According to r²SCAN+rVV10, the band of the bend of OH bonded to Hf and Ta (mixed with the Hf-O stretch of O bonded to Hf and Ta; the lower in wavenumber of 2 such; one mode per cell) at the reacting site after the step Ta-O-H* + HfCl4 → Ta-O-HfCl3* + HCl (earlier: TaCl5 binds at O-H and loses Cl as HCl, then H2O replaces the grafted group's Cl with OH, releasing HCl (four times)) on hydroxylated α-cristobalite SiO$_{2}$(101) (single silanols, 4.9 OH/nm²) (1.6 nm² cell) (remark: not checked against measurements; the product may have lower forms) has an infrared intensity (per cell, field normal to the surface) of 23 km/mol.